Calculated properties

* La2Ni5Ga3 (No. 72): r²SCAN average La Bader charge 1.49 e, average Ni Bader charge -0.54 e, average Ga Bader charge -0.09 e